Relaxed structures from a DFT study of W on Ge's site at the 90° Shockley partial in Ge (Fd-3m)

They can include metastable forms and reference structures, such as a clean host or a free molecule. Learned potentials proposed many of the starting structures, and made any amorphous part.

The defect in the dipole's cell (Ge575W, charge +2), relaxed in r2SCAN:
576
Lattice="19.6782 -19.7375 0.0104 21.9969 19.7375 -0.0297 0 0 16.0607" pbc="T T T"
Ge 20.493 -16.856 0.026
Ge 22.779 -16.027 0.02
Ge 15.727 -13.558 0.019
Ge 22.682 -13.566 0.011
Ge 18.048 -12.736 0.018
Ge 24.963 -12.712 0.005
Ge 11.014 -10.276 0.018
Ge 18.018 -10.264 0.011
Ge 24.928 -10.27 -0.003
Ge 20.34 -9.45 0.005
Ge 20.376 -6.982 0.005
Ge 15.734 -6.152 0.002
Ge 22.701 -6.162 -0.004
Ge 8.614 -6.142 0.013
Ge 8.527 -3.666 0.004
Ge 15.839 -3.683 0.002
Ge 22.82 -3.696 -0.002
Ge 36.254 -3.726 0.036
Ge 31.812 -3.129 0.005
Ge 3.822 -2.881 0.03
Ge 18.213 -2.875 -0.002
Ge 18.541 -0.421 0.007
Ge 35.502 2.841 0.026
Ge 7.673 2.914 -0.001
Ge 21.172 2.873 -0.003
Ge 14.366 3.017 0.014
Ge 30.662 3.6 0.017
Ge 23.521 3.694 -0.005
Ge 37.814 3.708 0.007
Ge 16.669 3.763 -0.001
Ge 30.674 6.103 0
Ge 16.727 6.202 0.001
Ge 23.625 6.161 -0.004
Ge 19.031 7.009 -0.005
Ge 25.967 6.965 -0.002
Ge 33.015 6.962 -0.005
Ge 25.992 9.439 -0.002
Ge 19.046 9.462 0.001
Ge 14.454 10.252 0.008
Ge 21.352 10.282 -0.006
Ge 28.323 10.256 0.01
Ge 14.416 12.685 0.031
Ge 21.309 12.745 -0.002
Ge 28.293 12.737 0
Ge 16.686 13.555 0.01
Ge 23.617 13.561 -0.004
Ge 23.51 16.025 0
Ge 18.849 16.855 0.013
Ge 3.481 -0.416 0.095
Ge 38.162 -0.426 0.06
Ge 1.114 0.412 0.052
Ge 7.949 0.445 0.08
Ge 35.773 0.363 0.137
Ge 31.831 -0.722 0.225
Ge 13.933 0.639 0.274
Ge 11.61 0.645 1.306
Ge 11.047 2.997 1.842
Ge 12.2 -6.079 1.947
Ge 12.236 -3.576 1.879
Ge 24.388 0.395 1.925
Ge 8.715 7.057 1.935
Ge 17.034 -16.843 2.037
Ge 19.334 -16.013 2.034
Ge 19.228 -13.551 2.024
Ge 26.119 -13.532 1.998
Ge 14.537 -12.749 2.028
Ge 21.532 -12.733 2.017
Ge 14.517 -10.264 2.015
Ge 21.499 -10.269 2.011
Ge 28.369 -10.259 1.975
Ge 30.685 -9.508 1.994
Ge 9.844 -9.43 2.03
Ge 16.851 -9.443 2.021
Ge 23.803 -9.441 2.007
Ge 30.665 -7.091 1.993
Ge 16.882 -6.967 2.022
Ge 23.838 -6.983 2.004
Ge 9.845 -6.921 2.017
Ge 19.225 -6.161 2.013
Ge 26.151 -6.171 1.99
Ge 5.028 -3.69 2.042
Ge 19.339 -3.692 2.017
Ge 26.26 -3.71 1.989
Ge 21.688 -2.87 2
Ge 28.581 -2.909 2.016
Ge 35.098 -2.866 2.036
Ge 7.352 -2.828 2.049
Ge 14.681 -2.814 1.987
Ge 29.301 -0.507 2.003
Ge 22.004 -0.414 1.986
Ge 17.501 0.423 2.035
Ge 39.341 0.428 2.013
Ge 31.893 2.739 2.003
Ge 4.259 2.885 2.022
Ge 17.73 2.881 2.011
Ge 24.694 2.853 1.985
Ge 27.095 3.624 1.976
Ge 20.052 3.705 2.004
Ge 34.266 3.655 2.028
Ge 6.508 3.762 1.984
Ge 13.279 3.894 1.994
Ge 27.149 6.111 1.989
Ge 34.201 6.14 2.008
Ge 20.155 6.167 2.003
Ge 13.302 6.299 2.005
Ge 29.508 6.911 2.027
Ge 15.611 7.036 2.007
Ge 22.476 6.99 1.999
Ge 29.519 9.421 2.014
Ge 15.607 9.467 2.014
Ge 22.505 9.457 2.003
Ge 17.899 10.29 2.005
Ge 24.827 10.275 2.002
Ge 17.849 12.741 2.008
Ge 24.795 12.746 2.005
Ge 20.142 13.562 2.005
Ge 27.116 13.577 2.007
Ge 20.027 16.018 2.004
Ge 22.314 16.847 2.003
Ge 21.992 19.312 2.016
Ge 32.942 -6.261 2.055
Ge 32.888 -3.828 2.082
Ge 34.362 -0.469 2.092
Ge 15.186 -0.384 2.085
Ge 4.66 0.431 2.099
Ge 7.076 -0.358 2.204
W 31.819 0.288 2.388
Ge 11.745 -0.358 3.611
Ge 11.13 -2.765 3.913
Ge 25.465 -0.433 3.939
Ge 27.829 0.325 3.862
Ge 35.821 0.402 3.938
Ge 9.892 3.847 3.863
Ge 9.873 6.271 3.92
Ge 20.503 -16.848 4.042
Ge 22.787 -16.014 4.038
Ge 15.739 -13.557 4.034
Ge 22.684 -13.558 4.026
Ge 18.056 -12.735 4.032
Ge 24.975 -12.733 4.016
Ge 11.008 -10.289 4.036
Ge 18.025 -10.267 4.025
Ge 24.935 -10.285 4.011
Ge 20.345 -9.452 4.018
Ge 27.229 -9.471 3.991
Ge 13.338 -9.419 4.015
Ge 20.381 -6.987 4.015
Ge 27.232 -7.041 4
Ge 13.352 -6.916 3.99
Ge 29.544 -6.314 4.003
Ge 22.7 -6.162 4.008
Ge 8.683 -6.054 4.035
Ge 15.715 -6.125 4.027
Ge 29.56 -3.91 4.007
Ge 22.818 -3.7 4.001
Ge 36.276 -3.72 4.021
Ge 15.793 -3.644 4.034
Ge 8.668 -3.532 4.029
Ge 3.793 -2.888 4.039
Ge 18.189 -2.861 4.023
Ge 25.144 -2.883 3.989
Ge 3.46 -0.422 4.049
Ge 38.206 -0.417 3.993
Ge 1.129 0.423 4.03
Ge 20.89 0.415 4.02
Ge 28.214 2.771 4.011
Ge 14.301 2.906 3.978
Ge 21.185 2.874 4.006
Ge 35.52 2.867 4.022
Ge 7.623 3.015 4.017
Ge 16.613 3.71 4.011
Ge 23.536 3.692 3.988
Ge 37.833 3.713 4.014
Ge 30.681 6.026 4.039
Ge 16.704 6.166 4.012
Ge 23.637 6.163 3.999
Ge 33.009 6.943 4.021
Ge 19.013 6.987 4.007
Ge 25.983 6.97 3.99
Ge 12.163 7.065 4.01
Ge 19.036 9.444 4.007
Ge 12.151 9.484 4.012
Ge 26.01 9.454 4.001
Ge 14.458 10.261 4.022
Ge 21.342 10.271 4.009
Ge 28.347 10.289 4.009
Ge 14.428 12.692 4.039
Ge 21.3 12.734 4.01
Ge 28.34 12.789 4.008
Ge 16.696 13.562 4.01
Ge 23.606 13.553 4.009
Ge 23.491 16.015 4.008
Ge 18.87 16.859 4.006
Ge 31.777 -2.976 4.114
Ge 18.516 -0.407 4.081
Ge 14.041 0.445 4.064
Ge 30.669 3.472 4.095
Ge 8.044 0.626 4.306
Ge 31.271 -0.601 4.7
Ge 10.357 0.633 5.346
Ge 28.964 -0.647 5.776
Ge 10.925 2.975 5.872
Ge 19.223 -13.56 6.043
Ge 26.121 -13.512 6.038
Ge 14.554 -12.731 6.038
Ge 21.527 -12.741 6.036
Ge 14.527 -10.253 6.02
Ge 21.489 -10.28 6.03
Ge 28.384 -10.261 5.994
Ge 23.792 -9.459 6.018
Ge 30.686 -9.466 6.027
Ge 9.839 -9.437 6.042
Ge 16.859 -9.44 6.029
Ge 16.891 -6.97 6.023
Ge 23.814 -7.008 6.018
Ge 30.681 -7.044 6.032
Ge 9.842 -6.933 6.04
Ge 19.233 -6.163 6.02
Ge 26.118 -6.206 6.006
Ge 12.191 -6.087 6.013
Ge 26.188 -3.768 6.007
Ge 5.011 -3.71 6.035
Ge 19.351 -3.699 6.017
Ge 12.22 -3.585 5.989
Ge 28.489 -3.022 5.991
Ge 21.699 -2.87 6.008
Ge 35.172 -2.89 6.04
Ge 7.315 -2.822 6.026
Ge 22.026 -0.417 6.007
Ge 34.933 -0.417 6.03
Ge 24.375 0.412 5.963
Ge 39.359 0.423 6
Ge 4.266 2.9 6.036
Ge 17.718 2.874 6.02
Ge 24.666 2.868 6.002
Ge 13.238 3.736 5.995
Ge 20.049 3.697 6.009
Ge 27.043 3.664 5.991
Ge 34.32 3.68 6.047
Ge 6.521 3.788 6.046
Ge 27.13 6.139 6.004
Ge 13.271 6.182 6.001
Ge 20.153 6.163 6.013
Ge 34.232 6.154 6.027
Ge 29.488 6.927 6.02
Ge 8.733 7.042 5.954
Ge 15.576 6.991 6.016
Ge 22.479 6.98 6.007
Ge 15.591 9.436 6.024
Ge 22.504 9.448 6.013
Ge 29.51 9.43 6.013
Ge 17.891 10.262 6.01
Ge 24.827 10.261 6.01
Ge 17.853 12.713 6.005
Ge 24.789 12.732 6.012
Ge 20.141 13.558 6.016
Ge 27.108 13.558 6.013
Ge 20.035 16.019 6.014
Ge 22.324 16.851 6.018
Ge 22.037 19.323 6.017
Ge 17.024 -16.85 6.058
Ge 19.326 -16.023 6.053
Ge 32.972 -6.239 6.056
Ge 32.95 -3.808 6.088
Ge 14.635 -2.814 6.066
Ge 6.796 -0.384 6.137
Ge 4.491 0.43 6.082
Ge 17.333 0.428 6.089
Ge 32.012 2.775 6.139
Ge 14.906 -0.347 6.202
Ge 32.642 0.365 6.459
Ge 10.223 -0.392 7.628
Ge 27.922 0.339 7.828
Ge 10.851 -2.803 7.922
Ge 25.514 -0.432 7.943
Ge 9.892 3.834 7.912
Ge 22.691 -13.557 8.043
Ge 24.972 -12.698 8.037
Ge 18.017 -10.264 8.042
Ge 24.943 -10.252 8.029
Ge 13.344 -9.447 8.029
Ge 20.338 -9.449 8.036
Ge 27.246 -9.44 8.001
Ge 13.377 -6.96 8.004
Ge 20.371 -6.983 8.035
Ge 27.264 -6.998 8.013
Ge 15.731 -6.155 8.032
Ge 22.693 -6.164 8.025
Ge 29.572 -6.202 8.032
Ge 8.611 -6.142 8.044
Ge 29.605 -3.758 8.036
Ge 36.313 -3.788 8.017
Ge 8.524 -3.666 8.035
Ge 15.838 -3.685 8.031
Ge 22.804 -3.698 8.025
Ge 18.211 -2.875 8.024
Ge 25.133 -2.88 8.008
Ge 18.546 -0.422 8.029
Ge 38.334 -0.429 8.035
Ge 20.886 0.416 8
Ge 36.034 0.39 8.023
Ge 28.218 2.804 7.976
Ge 7.671 2.915 8.03
Ge 21.171 2.874 8.021
Ge 14.368 3.015 8.042
Ge 30.626 3.587 8.048
Ge 23.52 3.694 8.012
Ge 37.827 3.716 8.045
Ge 16.672 3.762 8.025
Ge 30.657 6.087 8.032
Ge 16.729 6.201 8.024
Ge 23.625 6.16 8.019
Ge 9.865 6.256 7.962
Ge 33 6.945 8.026
Ge 12.167 7.028 8.002
Ge 19.033 7.01 8.021
Ge 25.968 6.963 8.018
Ge 12.159 9.449 8.004
Ge 25.989 9.437 8.023
Ge 19.047 9.464 8.023
Ge 28.323 10.247 8.027
Ge 14.457 10.255 8.031
Ge 21.354 10.279 8.021
Ge 21.31 12.741 8.024
Ge 28.291 12.732 8.023
Ge 16.716 13.513 8.015
Ge 23.618 13.559 8.024
Ge 23.51 16.024 8.026
Ge 18.887 16.838 8.028
Ge 20.504 -16.851 8.062
Ge 22.788 -16.019 8.054
Ge 15.733 -13.555 8.052
Ge 18.051 -12.732 8.05
Ge 11.008 -10.289 8.052
Ge 31.912 -2.988 8.141
Ge 3.82 -2.881 8.059
Ge 3.488 -0.415 8.131
Ge 1.127 0.416 8.094
Ge 7.942 0.445 8.114
Ge 35.526 2.831 8.058
Ge 14.428 12.69 8.053
Ge 13.937 0.638 8.304
Ge 32.485 -0.659 8.712
Ge 11.613 0.644 9.335
Ge 34.764 -0.632 9.832
Ge 12.237 -3.575 9.908
Ge 11.049 2.995 9.87
Ge 26.12 -13.532 10.029
Ge 21.531 -12.734 10.048
Ge 14.498 -10.292 10.045
Ge 21.496 -10.273 10.04
Ge 28.372 -10.258 10.004
Ge 30.689 -9.51 10.019
Ge 23.799 -9.444 10.037
Ge 30.677 -7.093 10.019
Ge 23.827 -6.988 10.032
Ge 9.844 -6.921 10.046
Ge 19.214 -6.168 10.042
Ge 26.136 -6.176 10.019
Ge 12.199 -6.079 9.977
Ge 19.327 -3.698 10.046
Ge 26.227 -3.72 10.019
Ge 35.213 -3.022 10.048
Ge 21.673 -2.874 10.028
Ge 28.537 -2.921 10.045
Ge 14.684 -2.813 10.018
Ge 28.768 -0.454 9.96
Ge 21.979 -0.416 10.015
Ge 24.346 0.405 9.959
Ge 17.735 2.883 10.039
Ge 24.67 2.86 10.015
Ge 34.169 3.537 10.043
Ge 27.061 3.641 10.007
Ge 20.058 3.705 10.034
Ge 6.509 3.761 10.016
Ge 13.281 3.891 10.023
Ge 27.137 6.125 10.021
Ge 34.157 6.06 10.031
Ge 20.156 6.169 10.033
Ge 13.305 6.295 10.032
Ge 15.615 7.029 10.031
Ge 22.479 6.987 10.03
Ge 8.715 7.056 9.965
Ge 29.51 9.431 10.039
Ge 15.614 9.457 10.035
Ge 22.504 9.455 10.035
Ge 17.905 10.281 10.035
Ge 24.827 10.27 10.033
Ge 17.86 12.728 10.039
Ge 24.792 12.743 10.037
Ge 20.15 13.555 10.036
Ge 27.114 13.572 10.035
Ge 20.039 16.01 10.036
Ge 22.322 16.845 10.037
Ge 17.041 -16.849 10.071
Ge 19.337 -16.015 10.068
Ge 19.227 -13.554 10.055
Ge 14.501 -12.789 10.056
Ge 16.836 -9.461 10.051
Ge 9.839 -9.429 10.058
Ge 16.872 -6.98 10.052
Ge 32.967 -6.304 10.1
Ge 32.955 -3.886 10.13
Ge 5.023 -3.692 10.072
Ge 7.348 -2.829 10.081
Ge 15.195 -0.383 10.115
Ge 4.65 0.429 10.143
Ge 17.515 0.423 10.065
Ge 39.357 0.422 10.066
Ge 31.707 2.767 10.121
Ge 4.26 2.885 10.056
Ge 29.493 6.928 10.052
Ge 22.004 19.311 10.063
Ge 7.069 -0.359 10.24
Ge 31.052 0.365 10.35
Ge 11.749 -0.358 11.64
Ge 11.131 -2.764 11.943
Ge 35.734 0.356 11.941
Ge 9.893 3.843 11.892
Ge 9.872 6.266 11.948
Ge 24.971 -12.738 12.046
Ge 24.929 -10.291 12.04
Ge 20.335 -9.461 12.047
Ge 27.223 -9.48 12.018
Ge 13.334 -9.422 12.043
Ge 27.221 -7.052 12.024
Ge 20.37 -6.995 12.044
Ge 13.351 -6.918 12.019
Ge 29.532 -6.33 12.018
Ge 22.687 -6.169 12.036
Ge 29.553 -3.926 12.022
Ge 22.796 -3.707 12.032
Ge 25.113 -2.888 12.019
Ge 25.359 -0.429 12.008
Ge 38.146 -0.437 12.014
Ge 27.673 0.369 11.971
Ge 35.48 2.832 12.03
Ge 14.303 2.906 12.009
Ge 21.185 2.874 12.043
Ge 7.624 3.011 12.048
Ge 16.617 3.71 12.041
Ge 23.537 3.69 12.034
Ge 37.803 3.689 12.033
Ge 16.706 6.166 12.042
Ge 23.636 6.163 12.036
Ge 32.998 6.935 12.044
Ge 19.015 6.989 12.041
Ge 25.981 6.968 12.034
Ge 12.164 7.055 12.036
Ge 19.034 9.448 12.047
Ge 12.153 9.471 12.036
Ge 26.009 9.453 12.037
Ge 21.342 10.27 12.044
Ge 28.344 10.295 12.041
Ge 21.297 12.734 12.05
Ge 28.338 12.792 12.038
Ge 23.604 13.551 12.045
Ge 23.486 16.013 12.048
Ge 18.884 16.848 12.044
Ge 20.499 -16.854 12.077
Ge 22.784 -16.019 12.071
Ge 15.72 -13.578 12.058
Ge 22.68 -13.564 12.056
Ge 18.041 -12.75 12.058
Ge 11.007 -10.294 12.06
Ge 18.015 -10.28 12.053
Ge 8.682 -6.052 12.065
Ge 15.714 -6.127 12.057
Ge 36.314 -3.77 12.085
Ge 15.794 -3.645 12.066
Ge 8.668 -3.532 12.059
Ge 31.785 -3.036 12.124
Ge 3.789 -2.892 12.075
Ge 18.189 -2.861 12.057
Ge 3.445 -0.427 12.096
Ge 18.523 -0.406 12.119
Ge 1.104 0.415 12.092
Ge 14.046 0.445 12.093
Ge 20.901 0.414 12.069
Ge 28.167 2.806 12.056
Ge 30.596 3.593 12.144
Ge 30.646 6.093 12.092
Ge 14.469 10.222 12.051
Ge 14.449 12.639 12.07
Ge 16.711 13.523 12.058
Ge 8.047 0.623 12.337
Ge 31.202 -0.683 12.579
Ge 10.362 0.632 13.375
Ge 28.953 -0.662 13.769
Ge 10.927 2.974 13.902
Ge 14.525 -10.255 14.048
Ge 28.376 -10.275 14.02
Ge 23.785 -9.467 14.046
Ge 30.68 -9.489 14.049
Ge 30.666 -7.073 14.045
Ge 23.805 -7.014 14.044
Ge 26.108 -6.215 14.029
Ge 12.193 -6.085 14.042
Ge 26.168 -3.774 14.027
Ge 12.222 -3.584 14.018
Ge 28.469 -3.042 13.997
Ge 21.698 -2.872 14.048
Ge 13.239 3.736 14.026
Ge 20.05 3.696 14.045
Ge 13.271 6.181 14.032
Ge 20.152 6.163 14.048
Ge 34.227 6.156 14.05
Ge 8.729 7.03 13.981
Ge 22.478 6.98 14.044
Ge 22.504 9.448 14.048
Ge 24.827 10.261 14.046
Ge 24.789 12.732 14.047
Ge 27.109 13.558 14.047
Ge 16.997 -16.862 14.082
Ge 19.306 -16.036 14.079
Ge 19.211 -13.57 14.07
Ge 26.116 -13.519 14.067
Ge 21.517 -12.75 14.064
Ge 14.55 -12.735 14.064
Ge 21.481 -10.288 14.058
Ge 9.84 -9.434 14.069
Ge 16.858 -9.443 14.058
Ge 16.891 -6.972 14.054
Ge 9.844 -6.931 14.067
Ge 32.97 -6.309 14.072
Ge 19.232 -6.165 14.052
Ge 32.936 -3.896 14.068
Ge 5.011 -3.711 14.068
Ge 19.35 -3.7 14.053
Ge 35.138 -2.924 14.069
Ge 7.316 -2.823 14.057
Ge 14.636 -2.812 14.097
Ge 34.862 -0.457 14.086
Ge 22.029 -0.418 14.072
Ge 4.495 0.426 14.114
Ge 17.334 0.429 14.124
Ge 24.381 0.408 14.068
Ge 39.241 0.401 14.066
Ge 31.983 2.825 14.114
Ge 4.265 2.896 14.066
Ge 17.717 2.876 14.055
Ge 24.667 2.867 14.055
Ge 27.045 3.662 14.065
Ge 34.31 3.68 14.064
Ge 6.52 3.782 14.076
Ge 27.131 6.14 14.055
Ge 15.579 6.984 14.052
Ge 29.476 6.966 14.073
Ge 15.594 9.425 14.065
Ge 29.503 9.456 14.057
Ge 17.888 10.265 14.058
Ge 17.846 12.719 14.071
Ge 20.134 13.563 14.057
Ge 20.024 16.027 14.066
Ge 22.315 16.851 14.061
Ge 21.963 19.316 14.068
Ge 6.799 -0.385 14.168
Ge 14.906 -0.346 14.233
Ge 32.558 0.403 14.225
Ge 10.228 -0.392 15.656
Ge 9.893 3.834 15.943
Ge 27.228 -9.47 16.028
Ge 13.38 -6.955 16.033
Ge 27.23 -7.038 16.037
Ge 29.534 -6.28 16.049
Ge 29.517 -3.86 16.044
Ge 25.154 -2.874 16.045
Ge 10.853 -2.803 15.951
Ge 25.628 -0.438 16.011
Ge 28.128 0.269 15.984
Ge 20.879 0.416 16.048
Ge 28.271 2.763 16.023
Ge 9.864 6.256 15.993
Ge 12.165 7.029 16.034
Ge 12.154 9.45 16.036
Ge 13.351 -9.44 16.057
